Calculated properties

Task: estimate the r2SCAN meta-GGA result for Bi<sub>4</sub>PdRh in P4/mmm.
Answer: volume 25.6 Å³/atom